Computed values

With r2SCAN meta-GGA, we obtain for an In atom (bonded to 5 O and 1 H; to 6 O without the defect; 2.23 Å from the defect) at an O vacancy holding one H (charge +1; as H on metal; the missing O was bonded to 3 In and 1 Ga; nearest metals In at 2.0 Å, In at 2.2 Å, In at 2.3 Å, Ga at 2.9 Å and In at 3.7 Å) in amorphous InGaO_x (In/Ga = 3/1) (remark: not checked against measurements; a learned potential made the glass; without the cell's charged background, about 0.2 eV higher per unit of positive charge; with the core hole its sign may differ) an initial-state In 1s binding-energy shift (relative to its element's mean in the defect-free film) of 0.42 eV and an initial-state In 1s binding-energy shift (relative to the same atom without the defect) of 0.15 eV. With r2SCAN meta-GGA, we obtain for an In atom (bonded to 5 O; to 6 O without the defect; 2.22 Å from the defect) at an O vacancy (charge 0; the missing O was bonded to 3 In; nearest metals In at 1.6 Å, In at 2.0 Å, In at 2.2 Å, Ga at 3.0 Å and Zn at 3.2 Å) in amorphous indium gallium zinc oxide with an atomic ratio of In:Ga:Zn = 4:2:3 (remark: not checked against measurements; a learned potential made the glass; with the core hole its sign may differ) an initial-state In 1s binding-energy shift (relative to its element's mean in the defect-free film) of 0.54 eV and an initial-state In 1s binding-energy shift (relative to the same atom without the defect) of 0.64 eV.